Calculated properties

## As4 Ge1 Li1 Si3 [Pbam, No. 55]
r2SCAN+rVV10 results
mean specific surface energy of the Wulff polyhedron: 0.42 J/m2
area fraction of the dominant facet family in the Wulff shape: 51 %
equilibrium crystal shape (ECS) flatness: 1.17
crystal elongation from the Wulff construction: 2.66
degree of sphericity of the equilibrium crystal habit: 0.78
formation energy of a 5 nm nanoparticle: -0.100 eV per atom

## Al [P6_3/mmc, No. 194]
DFT (r2SCAN) results
mean specific surface energy of the Wulff polyhedron: 0.97 J/m2
area fraction of the dominant facet family in the Wulff shape: 51 %
equilibrium crystal shape (ECS) flatness: 1
crystal elongation from the Wulff construction: 1.01
degree of sphericity of the equilibrium crystal habit: 0.91
formation energy of a 5 nm nanoparticle: 0.133 eV per atom
experimental value: Al (Fm-3m): mean surface energy = 0.98 J/m² (crystal-vapor)